[ωB97M-V/SMD//B3LYP-D4 with no outer waters] [Co(NH3)(OH)(H2O)4]⁺ in aqueous solution, octahedral, quartet (remark: a structure keeps a stray imaginary mode): orbital energy of the HOMO = -9.298 eV, energy of the lowest unoccupied molecular orbital (which may be diffuse) = 0.506 eV, gas-to-solution transfer energy (continuum solvent model) = -347.5 kJ/mol, total dipole moment (COM origin) = 5.27 D
[ωB97M-V/SMD//B3LYP-D4 with no outer waters] aqueous [WO(O2)3]²⁻, roughly pentagonal bipyramidal, singlet, ligand bound by 6 O; ligand, in any protonation state: peroxide: orbital energy of the HOMO = -8.941 eV, energy of the lowest unoccupied molecular orbital (which may be diffuse) = 1.039 eV, gas-to-solution transfer energy (continuum solvent model) = -863.5 kJ/mol, total dipole moment (COM origin) = 2.24 D
[ωB97M-V/SMD//B3LYP-D4 with no outer waters] [Ga(C2H7O7P2)(H2O)4]²⁺ complex in water, octahedral, singlet, ligand bound by 2 phosphoryl O, protonated at alcohol O and phosphoryl O ×3; ligand, in any protonation state: 1-hydroxyethane-1,1-diphosphonate: orbital energy of the HOMO = -10.657 eV, energy of the lowest unoccupied molecular orbital (which may be diffuse) = 0.242 eV, gas-to-solution transfer energy (continuum solvent model) = -954.9 kJ/mol, total dipole moment (COM origin) = 23.03 D
[ωB97M-V/SMD//B3LYP-D4 with no outer waters] [Sr(HPO4)(H2O)7]⁰(aq), square antiprismatic, singlet, ligand bound by 1 phosphoryl O, protonated at phosphoryl O; ligand, in any protonation state: phosphate: orbital energy of the HOMO = -9.584 eV, energy of the lowest unoccupied molecular orbital (which may be diffuse) = 0.394 eV, gas-to-solution transfer energy (continuum solvent model) = -311.8 kJ/mol, dipole moment = 27.15 D
[ωB97M-V/SMD//B3LYP-D4 with no outer waters] [NbF7]²⁻ dissolved in water, capped trigonal prismatic, singlet: orbital energy of the HOMO = -11.615 eV, energy of the lowest unoccupied molecular orbital (which may be diffuse) = 0.730 eV, gas-to-solution transfer energy (continuum solvent model) = -820.1 kJ/mol, total dipole moment (COM origin) = 1.30 D
[ωB97M-V/SMD//B3LYP-D4 with no outer waters] NO2⁻ in water, singlet; ligand, in any protonation state: nitrite: orbital energy of the HOMO = -8.761 eV, energy of the lowest unoccupied molecular orbital (which may be diffuse) = 1.874 eV, gas-to-solution transfer energy (continuum solvent model) = -277.5 kJ/mol, total dipole moment (COM origin) = 0.68 D
[ωB97M-V/SMD//B3LYP-D4 with no outer waters] [Pd(NH3)4]²⁺ complex in water, square planar, singlet: orbital energy of the HOMO = -10.158 eV, energy of the lowest unoccupied molecular orbital (which may be diffuse) = 0.424 eV, gas-to-solution transfer energy (continuum solvent model) = -858.9 kJ/mol, total dipole moment (COM origin) = 0.24 D
[ωB97M-V/SMD//B3LYP-D4 with no outer waters] [Hf(SO4)(OH)2(H2O)3]⁰(aq), distorted octahedral, singlet, ligand bound by 1 sulfuryl O; ligand, in any protonation state: sulfate: orbital energy of the HOMO = -10.222 eV, energy of the lowest unoccupied molecular orbital (which may be diffuse) = 0.561 eV, gas-to-solution transfer energy (continuum solvent model) = -272.3 kJ/mol, dipole moment = 20.81 D
[ωB97M-V/SMD//B3LYP-D4 with no outer waters] aqueous species C4H6O6, singlet, protonated at alcohol O ×2 and carboxyl O ×2; ligand, in any protonation state: L-tartrate: orbital energy of the HOMO = -10.452 eV, energy of the lowest unoccupied molecular orbital (which may be diffuse) = 0.773 eV, gas-to-solution transfer energy (continuum solvent model) = -78.4 kJ/mol, dipole moment = 5.71 D
[ωB97M-V/SMD//B3LYP-D4 with no outer waters] [Ag(C2O4)(H2O)2]⁻(aq), roughly tetrahedral, singlet, ligand bound by 2 carboxyl O; ligand, in any protonation state: oxalate: orbital energy of the HOMO = -8.902 eV, energy of the lowest unoccupied molecular orbital (which may be diffuse) = 0.468 eV, gas-to-solution transfer energy (continuum solvent model) = -456.1 kJ/mol, total dipole moment (COM origin) = 27.42 D
[ωB97M-V/SMD//B3LYP-D4 with no outer waters] aqueous species C2H5NO2, singlet, protonated at amine N; ligand, in any protonation state: glycinate: orbital energy of the HOMO = -9.966 eV, energy of the lowest unoccupied molecular orbital (which may be diffuse) = 1.012 eV, gas-to-solution transfer energy (continuum solvent model) = -195.6 kJ/mol, dipole moment = 15.44 D
[ωB97M-V/SMD//B3LYP-D4 with no outer waters] [WO2F(OH)(H2O)2]⁰(aq), distorted octahedral, singlet: orbital energy of the HOMO = -10.889 eV, energy of the lowest unoccupied molecular orbital (which may be diffuse) = 0.642 eV, gas-to-solution transfer energy (continuum solvent model) = -184.7 kJ/mol, dipole moment = 14.79 D